HSE predicts that the (11-20) facet of CuAg3 (P-6m2) (thickness t = 8.4 Å) has a near-Fermi-level density of states (DOS, window half-width ≈ 0.2 eV) of 0.216 states/eV per atom.
HSE predicts that a (11-20) surface slab of FeCuSb (about 8 Å thick, with palladium in place of the outermost copper) has a total magnetic moment per atom of 1.01 μ_B/atom.
DFT-LDA predicts that NiBiF6 (R-3) (remark: doubtful) has a spin polarization ratio near the Fermi energy of -42.10 %.
CAM-B3LYP predicts that Ir substituting for Bi (6-fold site) in dibismuth tetroxide (P-1, no. 2) (substitution level 1/12) (remark: doubtful) has a calculated widest DOS gap near the Fermi level E_F of 3.675 eV. Experimentally, undoped BiO2 (monoclinic, C2/c) has an optical gap of 2.0 eV (powder, UV-Vis diffuse reflectance).